Simulation summary

1. Sc3Ru4In (space group R-3m): DFT-r2SCAN formation energy -0.45 eV/atom
2. Li2Pd3P (space group R-3m): DFT-r2SCAN formation energy -0.61 eV/atom
3. VMn4Zn10 (space group C2/m): DFT-r2SCAN formation energy -0.11 eV/atom
4. HoFeTeO6 (space group P-31c): r²SCAN+U formation energy -2.21 eV/atom
5. Ge2AsTe3 (space group Immm): r²SCAN+rVV10 formation energy 0.06 eV/atom
6. TlBa2AcO5 (space group Cmc21): DFT-r2SCAN formation energy -2.46 eV/atom
7. Mn3Ni4Al (space group I4/mmm): DFT-r2SCAN formation energy -0.38 eV/atom
8. Pd8PtBi2 (space group Immm): DFT-r2SCAN formation energy -0.17 eV/atom
9. C6H6Cl2N4O2 (space group P-1): r²SCAN+rVV10 formation energy -0.29 eV/atom
10. CaRu4B4 (space group P42/nmc): DFT-r2SCAN formation energy -0.34 eV/atom
11. MgCo2P (space group Pnma): DFT-r2SCAN formation energy -0.33 eV/atom
12. Na3LiTc2O6 (space group C2/m): DFT-r2SCAN formation energy -1.88 eV/atom
13. CuGe2As3 (space group Cc): DFT-r2SCAN formation energy -0.06 eV/atom
14. Au2PdSn (space group I-4m2): DFT-r2SCAN formation energy -0.17 eV/atom
15. Rb2PbHfTe4 (space group P2/m): r²SCAN+rVV10 formation energy -0.99 eV/atom
16. Sc5O6 (space group C2/m): DFT-r2SCAN formation energy -3.42 eV/atom